Relaxed structures from a DFT study of Si on As's site at the Ga core of the Lomer edge dislocation in GaAs (F-43m)

They can include metastable forms and reference structures, such as a clean host or a free molecule. Learned potentials proposed many of the starting structures, and made any amorphous part.

The defect in the dipole's cell (As279Ga280Si, charge -1), relaxed in r2SCAN:
560
Lattice="19.9079 -20.1493 -2.0116 19.9108 20.1493 1.9971 0 0 16.0337" pbc="T T T"
Ga 19.956 -17.997 -0.011
As 22.054 -16.564 -0.013
As 18.09 -16.491 -0.008
Ga 24.439 -12.285 -0.013
Ga 20.456 -12.24 -0.009
Ga 16.553 -12.146 -0.008
Ga 12.633 -11.987 -0.006
As 26.513 -10.889 -0.013
As 18.537 -10.753 -0.008
As 22.465 -10.804 -0.009
As 10.614 -10.681 -0.005
As 14.641 -10.684 -0.006
Ga 8.6 -6.705 -0.004
Ga 12.622 -6.712 -0.006
Ga 16.516 -6.57 -0.007
Ga 20.386 -6.475 -0.009
Ga 24.398 -6.464 -0.011
Ga 28.489 -6.387 -0.012
Ga 32.566 -6.386 -0.013
As 10.616 -5.428 -0.005
As 6.716 -5.229 -0.004
As 14.507 -5.232 -0.006
As 18.364 -5.036 -0.007
As 22.329 -5.023 -0.01
As 26.371 -4.974 -0.008
As 34.682 -4.972 -0.016
As 30.527 -4.87 -0.012
Ga 12.437 -1.465 -0.006
Ga 8.817 -1.417 -0.004
Ga 5.651 -0.776 -0.003
Ga 15.743 -0.829 -0.006
Ga 1.559 -0.732 -0.001
Ga 19.707 -0.739 -0.009
Ga 23.739 -0.695 -0.007
Ga 37.325 -0.691 -0.017
Ga 27.794 -0.625 -0.012
Ga 33.258 -0.623 -0.013
As 19.554 -19.396 1.993
Ga 18.309 -15.084 1.996
Ga 22.264 -15.139 1.991
As 20.342 -13.659 1.996
As 24.346 -13.729 1.996
As 16.48 -13.519 1.996
Ga 18.542 -9.36 1.996
Ga 22.471 -9.359 1.995
Ga 26.51 -9.399 1.991
Ga 30.526 -9.396 1.992
Ga 10.613 -9.343 1.999
Ga 14.637 -9.345 2.001
As 8.6 -8.03 2.006
As 12.629 -8.033 2.005
As 16.582 -7.935 1.999
As 20.479 -7.897 1.996
As 24.476 -7.924 1.994
As 28.508 -7.883 1.992
Ga 10.605 -4.107 1.979
Ga 6.782 -3.892 2.021
Ga 14.427 -3.889 2.009
Ga 18.179 -3.629 2
Ga 22.143 -3.592 1.994
Ga 26.238 -3.515 1.995
Ga 34.817 -3.511 1.988
Ga 30.527 -3.367 1.992
As 5.111 -2.198 1.983
As 16.118 -2.211 2.009
As 20.053 -2.14 1.997
As 24.065 -2.115 1.998
As 36.99 -2.111 1.986
As 28.222 -2.009 1.992
As 32.829 -2.008 1.991
Ga 8.192 1.904 1.999
Ga 13.002 1.965 2.049
Ga 4.073 2.109 1.999
Ga 17.165 2.115 2.005
Ga 21.189 2.152 1.999
Ga 25.104 2.216 1.993
Ga 35.948 2.216 1.99
Ga 28.789 2.671 1.995
Ga 32.261 2.671 1.989
As 10.616 3.143 2.017
As 6.257 3.48 2.014
As 14.976 3.48 2
As 19.091 3.589 1.999
As 23.051 3.66 1.994
As 26.765 3.93 1.994
As 34.285 3.929 1.989
As 30.525 4.27 1.992
Ga 8.606 7.723 1.999
Ga 12.633 7.733 2.001
Ga 16.703 7.868 1.999
Ga 20.684 7.911 1.995
Ga 24.588 8.005 1.995
Ga 28.506 8.163 1.993
As 10.617 9.247 2
As 14.632 9.266 2
As 18.676 9.347 1.995
As 22.602 9.396 1.995
As 26.499 9.467 1.993
Ga 24.624 13.58 1.994
Ga 16.749 13.691 1.998
Ga 20.76 13.678 1.996
As 18.816 15.129 1.997
As 22.778 15.115 1.994
As 8.791 -2.59 2.071
As 12.417 -2.567 2.09
Ga 19.951 -17.998 3.998
As 22.047 -16.56 3.997
As 18.087 -16.491 4.001
Ga 24.436 -12.279 3.999
Ga 20.455 -12.239 4
Ga 16.553 -12.146 4.001
Ga 12.632 -11.986 4.003
As 26.512 -10.886 3.997
As 18.536 -10.752 4.001
As 22.462 -10.8 4.001
As 10.614 -10.679 4.005
As 14.641 -10.685 4.005
Ga 8.623 -6.687 4.008
Ga 12.602 -6.691 4.008
Ga 16.513 -6.569 4.004
Ga 20.384 -6.473 4
Ga 24.397 -6.462 3.998
Ga 28.489 -6.386 3.997
Ga 32.565 -6.385 3.995
As 10.616 -5.379 4.016
As 6.712 -5.244 4.022
As 14.507 -5.235 4.017
As 18.363 -5.036 4.005
As 22.329 -5.022 3.999
As 26.371 -4.974 4
As 34.681 -4.971 3.992
As 30.527 -4.87 3.996
Ga 9.372 -1.202 4.034
Ga 5.537 -0.826 4.004
Ga 15.685 -0.81 4.013
Ga 1.539 -0.733 4.006
Ga 19.697 -0.734 4.001
Ga 23.737 -0.694 4.002
Ga 37.318 -0.691 3.991
Ga 27.794 -0.625 3.996
Ga 33.256 -0.623 3.996
As 7.726 0.548 4.013
As 13.485 0.547 4.012
As 3.678 0.705 4.004
As 17.553 0.708 4.002
As 21.588 0.752 4.002
As 25.609 0.842 3.997
As 35.443 0.841 3.994
As 29.279 1.335 3.999
As 31.769 1.335 3.993
Ga 10.626 4.664 4.014
Ga 6.403 4.925 4.007
Ga 14.823 4.928 4.006
Ga 18.878 5.013 4.004
Ga 22.831 5.068 3.999
Ga 26.675 5.3 3.999
Ga 34.376 5.299 3.994
Ga 30.525 5.568 3.996
As 8.584 6.223 4.007
As 12.653 6.233 4.009
As 16.793 6.415 4.004
As 20.799 6.492 3.999
As 24.66 6.631 4
As 28.515 6.832 3.997
As 32.536 6.832 3.996
Ga 14.636 10.755 4.005
Ga 18.671 10.793 4
Ga 22.598 10.789 3.999
Ga 26.502 10.806 4
As 16.668 12.23 4.001
As 24.555 12.213 3.999
As 12.635 12.267 4.004
As 20.662 12.253 4
Ga 22.976 16.529 4
Ga 19.007 16.562 4.001
As 21.094 18.011 3.999
Ga 11.805 -1.176 4.055
As 19.553 -19.397 6.002
Ga 18.309 -15.084 6.006
Ga 22.263 -15.138 6.001
As 20.341 -13.658 6.005
As 24.348 -13.734 6.001
As 16.48 -13.52 6.005
Ga 18.539 -9.359 6.005
Ga 22.468 -9.355 6.004
Ga 26.508 -9.396 6
Ga 30.526 -9.393 6
Ga 10.614 -9.34 6.01
Ga 14.633 -9.339 6.008
As 8.604 -8.024 6.012
As 12.626 -8.025 6.012
As 16.58 -7.933 6.009
As 20.476 -7.895 6.005
As 24.475 -7.922 6.003
As 28.508 -7.881 6.001
Ga 10.611 -4.028 6.013
Ga 6.827 -3.861 6.013
Ga 14.392 -3.852 6.01
Ga 18.172 -3.619 6.007
Ga 22.142 -3.59 6.003
Ga 26.237 -3.514 6.004
Ga 34.815 -3.511 5.997
Ga 30.526 -3.367 6
As 8.784 -2.519 6.012
As 12.434 -2.511 6.011
As 5.108 -2.213 6.01
As 16.115 -2.207 6.01
As 20.053 -2.139 6.004
As 24.065 -2.114 6.006
As 36.986 -2.112 5.995
As 28.222 -2.009 6
As 32.828 -2.009 6
Ga 8.178 1.917 6.016
Ga 13.034 1.935 6.019
Ga 4.056 2.105 6.01
Ga 17.171 2.112 6.007
Ga 21.19 2.152 6.007
Ga 25.104 2.216 6.002
Ga 35.945 2.216 5.999
Ga 28.789 2.671 6.004
Ga 32.26 2.671 5.997
As 10.614 3.119 6.008
As 6.242 3.477 6.01
As 14.984 3.478 6.007
As 19.093 3.589 6.007
As 23.052 3.66 6.003
As 26.765 3.93 6.003
As 34.284 3.929 5.998
As 30.524 4.27 6
Ga 8.604 7.727 6.009
Ga 12.634 7.735 6.012
Ga 16.703 7.869 6.008
Ga 20.685 7.912 6.004
Ga 24.587 8.004 6.005
Ga 28.508 8.163 6.002
As 10.617 9.249 6.009
As 14.633 9.268 6.01
As 18.676 9.348 6.004
As 22.603 9.397 6.004
As 26.499 9.465 6.005
Ga 24.62 13.574 6.008
Ga 16.749 13.692 6.005
Ga 20.759 13.677 6.004
As 18.815 15.13 6.005
As 22.777 15.113 6.003
Ga 19.951 -17.998 8.007
As 22.046 -16.56 8.006
As 18.088 -16.491 8.01
Ga 24.436 -12.279 8.004
Ga 20.455 -12.24 8.009
Ga 16.552 -12.145 8.009
Ga 12.632 -11.987 8.011
As 26.512 -10.886 8.003
As 18.536 -10.752 8.009
As 22.462 -10.8 8.007
As 10.615 -10.681 8.012
As 14.64 -10.684 8.011
Ga 8.626 -6.678 8.013
Ga 12.6 -6.676 8.011
Ga 16.503 -6.558 8.01
Ga 20.381 -6.47 8.009
Ga 24.396 -6.462 8.007
Ga 28.488 -6.385 8.006
Ga 32.565 -6.385 8.004
As 10.613 -5.368 8.012
As 6.721 -5.227 8.013
As 14.501 -5.22 8.011
As 18.36 -5.033 8.01
As 22.327 -5.022 8.007
As 26.37 -4.973 8.009
As 34.68 -4.971 8.001
As 30.526 -4.87 8.005
Ga 9.388 -1.23 8.012
Ga 11.824 -1.224 8.012
Ga 5.541 -0.818 8.013
Ga 15.678 -0.807 8.011
Ga 1.535 -0.736 8.015
Ga 19.695 -0.732 8.008
Ga 23.737 -0.694 8.01
Ga 37.316 -0.692 8
Ga 27.794 -0.625 8.005
Ga 33.254 -0.624 8.004
As 7.741 0.533 8.013
As 13.476 0.537 8.011
As 3.675 0.704 8.015
As 17.552 0.706 8.008
As 21.588 0.752 8.01
As 25.609 0.842 8.006
As 35.442 0.841 8.003
As 29.279 1.335 8.008
As 31.769 1.335 8.002
Ga 10.617 4.647 8.012
Ga 6.406 4.919 8.014
Ga 14.822 4.925 8.01
Ga 18.878 5.013 8.011
Ga 22.83 5.067 8.007
Ga 26.675 5.299 8.007
Ga 34.375 5.299 8.002
Ga 30.525 5.567 8.005
As 8.584 6.22 8.012
As 12.648 6.225 8.011
As 16.792 6.414 8.012
As 20.798 6.492 8.007
As 24.66 6.63 8.008
As 28.515 6.831 8.006
As 32.536 6.831 8.004
Ga 14.638 10.758 8.012
Ga 18.671 10.793 8.008
Ga 22.597 10.787 8.01
Ga 26.507 10.811 8.007
As 16.669 12.231 8.01
As 24.555 12.21 8.012
As 12.636 12.268 8.012
As 20.662 12.253 8.008
Ga 22.967 16.525 8.008
Ga 19.003 16.562 8.01
As 21.089 18.01 8.007
As 19.554 -19.397 10.011
Ga 18.31 -15.084 10.014
Ga 22.265 -15.139 10.012
As 20.342 -13.659 10.014
As 24.346 -13.73 10.006
As 16.48 -13.52 10.013
Ga 18.54 -9.359 10.012
Ga 22.471 -9.358 10.013
Ga 26.509 -9.399 10.009
Ga 30.526 -9.395 10.008
Ga 10.614 -9.34 10.014
Ga 14.633 -9.339 10.013
As 8.604 -8.024 10.013
As 12.626 -8.025 10.01
As 16.581 -7.933 10.011
As 20.478 -7.896 10.012
As 24.476 -7.923 10.011
As 28.508 -7.883 10.009
Ga 10.611 -4.028 10.011
Ga 6.827 -3.861 10.013
Ga 14.392 -3.852 10.011
Ga 18.172 -3.619 10.013
Ga 22.142 -3.59 10.011
Ga 26.238 -3.514 10.013
Ga 34.815 -3.512 10.006
Ga 30.526 -3.367 10.009
As 8.784 -2.519 10.013
As 12.434 -2.511 10.012
As 5.108 -2.212 10.016
As 16.115 -2.207 10.011
As 20.053 -2.139 10.011
As 24.066 -2.114 10.014
As 36.986 -2.112 10.004
As 28.222 -2.009 10.009
As 32.828 -2.008 10.009
Ga 8.178 1.917 10.01
Ga 13.034 1.935 10.004
Ga 4.056 2.105 10.02
Ga 17.171 2.112 10.01
Ga 21.19 2.152 10.014
Ga 25.104 2.216 10.01
Ga 35.945 2.216 10.007
Ga 28.789 2.671 10.012
Ga 32.26 2.671 10.006
As 10.614 3.119 10.015
As 6.242 3.477 10.017
As 14.984 3.478 10.013
As 19.093 3.589 10.015
As 23.052 3.66 10.011
As 26.765 3.93 10.012
As 34.284 3.929 10.007
As 30.524 4.27 10.009
Ga 8.604 7.727 10.015
Ga 12.634 7.736 10.012
Ga 16.703 7.869 10.015
Ga 20.683 7.91 10.012
Ga 24.589 8.006 10.012
Ga 28.508 8.163 10.01
As 10.617 9.249 10.014
As 14.633 9.268 10.015
As 18.676 9.347 10.012
As 22.601 9.394 10.013
As 26.5 9.466 10.01
Ga 24.632 13.586 10.011
Ga 16.748 13.692 10.015
Ga 20.759 13.676 10.013
As 18.815 15.129 10.014
As 22.776 15.112 10.011
Ga 19.956 -17.997 12.016
As 22.054 -16.565 12.016
As 18.09 -16.492 12.018
Ga 24.439 -12.284 12.015
Ga 20.455 -12.239 12.017
Ga 16.553 -12.146 12.016
Ga 12.632 -11.986 12.019
As 26.513 -10.889 12.012
As 18.537 -10.752 12.016
As 22.465 -10.803 12.017
As 10.614 -10.679 12.019
As 14.641 -10.685 12.016
Ga 8.623 -6.686 12.018
Ga 12.603 -6.69 12.015
Ga 16.514 -6.569 12.016
Ga 20.385 -6.474 12.016
Ga 24.398 -6.463 12.015
Ga 28.489 -6.386 12.014
Ga 32.565 -6.386 12.012
As 10.616 -5.379 12.008
As 6.712 -5.243 12.004
As 14.508 -5.236 12.004
As 18.364 -5.037 12.014
As 22.329 -5.023 12.014
As 26.371 -4.974 12.017
As 34.681 -4.971 12.01
As 30.527 -4.87 12.013
Ga 9.373 -1.202 11.991
Ga 11.806 -1.177 11.968
Ga 5.537 -0.826 12.023
Ga 15.685 -0.809 12.008
Ga 1.539 -0.733 12.025
Ga 19.697 -0.734 12.015
Ga 23.737 -0.694 12.018
Ga 37.318 -0.692 12.008
Ga 27.794 -0.625 12.013
Ga 33.256 -0.623 12.013
As 7.726 0.548 12.013
As 13.486 0.547 12.01
As 3.678 0.705 12.026
As 17.553 0.708 12.015
As 21.588 0.752 12.019
As 25.609 0.842 12.014
As 35.443 0.841 12.012
As 29.279 1.335 12.016
As 31.769 1.335 12.01
Ga 10.626 4.664 12.009
Ga 6.403 4.925 12.02
Ga 14.823 4.928 12.014
Ga 18.878 5.013 12.019
Ga 22.831 5.068 12.015
Ga 26.675 5.299 12.016
Ga 34.376 5.299 12.011
Ga 30.525 5.567 12.013
As 8.584 6.223 12.017
As 12.653 6.233 12.013
As 16.793 6.415 12.019
As 20.798 6.492 12.017
As 24.66 6.63 12.016
As 28.515 6.831 12.014
As 32.536 6.831 12.013
Ga 14.636 10.755 12.02
Ga 18.67 10.792 12.017
Ga 22.597 10.788 12.015
Ga 26.507 10.811 12.014
As 16.667 12.23 12.018
As 24.555 12.21 12.01
As 12.635 12.267 12.02
As 20.661 12.252 12.017
Ga 22.967 16.525 12.015
Ga 19.003 16.562 12.018
As 21.088 18.01 12.018
As 12.419 -2.568 13.932
As 19.568 -19.399 14.019
Ga 18.31 -15.083 14.022
Ga 22.266 -15.139 14.018
As 20.343 -13.659 14.021
As 24.354 -13.739 14.017
As 16.48 -13.519 14.021
Ga 18.542 -9.36 14.021
Ga 22.471 -9.359 14.021
Ga 26.51 -9.4 14.016
Ga 30.527 -9.396 14.017
Ga 10.613 -9.343 14.025
Ga 14.637 -9.345 14.02
As 8.6 -8.03 14.02
As 12.629 -8.033 14.017
As 16.582 -7.935 14.022
As 20.479 -7.897 14.02
As 24.477 -7.924 14.019
As 28.508 -7.883 14.017
Ga 10.606 -4.107 14.045
Ga 6.783 -3.892 14.006
Ga 14.429 -3.89 14.011
Ga 18.18 -3.629 14.019
Ga 22.144 -3.593 14.019
Ga 26.238 -3.515 14.021
Ga 34.817 -3.511 14.014
Ga 30.527 -3.367 14.017
As 8.793 -2.588 13.954
As 5.112 -2.198 14.043
As 16.119 -2.211 14.013
As 20.054 -2.14 14.019
As 24.066 -2.115 14.022
As 36.99 -2.111 14.013
As 28.222 -2.009 14.017
As 32.83 -2.008 14.017
Ga 8.192 1.903 14.028
Ga 13.002 1.965 13.973
Ga 4.074 2.109 14.03
Ga 17.165 2.115 14.012
Ga 21.189 2.152 14.022
Ga 25.104 2.216 14.018
Ga 35.948 2.216 14.016
Ga 28.789 2.671 14.021
Ga 32.261 2.671 14.014
As 10.616 3.144 14.006
As 6.257 3.48 14.013
As 14.976 3.481 14.021
As 19.09 3.589 14.024
As 23.051 3.66 14.019
As 26.765 3.929 14.02
As 34.285 3.929 14.015
As 30.525 4.27 14.017
Ga 8.606 7.723 14.025
Ga 12.633 7.733 14.022
Ga 16.703 7.868 14.024
Ga 20.684 7.912 14.02
Ga 24.587 8.005 14.019
Ga 28.507 8.163 14.018
As 10.617 9.248 14.024
As 14.632 9.266 14.025
As 18.676 9.347 14.021
As 22.603 9.397 14.02
As 26.499 9.465 14.016
Ga 24.62 13.575 14.013
Ga 16.748 13.691 14.023
Ga 20.759 13.677 14.021
As 18.815 15.129 14.023
As 22.777 15.113 14.02
Si 7.818 0.645 16.03
As 13.507 0.629 16.028
As 3.715 0.691 16.032
As 17.569 0.722 16.025
As 21.591 0.754 16.027
As 25.61 0.842 16.023
As 35.448 0.841 16.02
As 29.281 1.335 16.025
As 31.771 1.335 16.019
Ga 10.627 4.654 16.029
Ga 6.411 4.907 16.03
Ga 14.818 4.927 16.027
Ga 18.877 5.013 16.028
Ga 22.83 5.068 16.024
Ga 26.674 5.3 16.024
Ga 34.376 5.299 16.019
Ga 30.525 5.568 16.021
As 8.586 6.216 16.029
As 12.651 6.231 16.028
As 16.791 6.413 16.028
As 20.798 6.492 16.024
As 24.66 6.631 16.024
As 28.515 6.832 16.022
As 32.536 6.832 16.02
Ga 14.636 10.755 16.029
Ga 18.671 10.793 16.025
Ga 22.598 10.789 16.025
Ga 26.502 10.806 16.02
As 16.667 12.229 16.027
As 24.555 12.213 16.022
As 12.636 12.267 16.029
As 20.662 12.253 16.025
Ga 22.976 16.529 16.023
Ga 19.007 16.562 16.027
As 21.095 18.011 16.027
